First-principles data

With r2SCAN, we obtain for LuCeSe₂ (R3̄m) an E_form of -1.98 eV/atom.